Calculated properties

Ga3BNAs3 (P1), neutral vacant As site (Va_As) (next to 4 Ga), pure-element reservoirs, 32-atom supercell / LDA (remark: doubtful: it includes the strain energy of another functional's geometry) / formation energy E_f 1.14 eV
La2CoCuC (P4/mmm), neutral Co antisite on the C site (Co_C), pure-element reservoirs, 30-atom supercell / r2SCAN / formation energy E_f 2.71 eV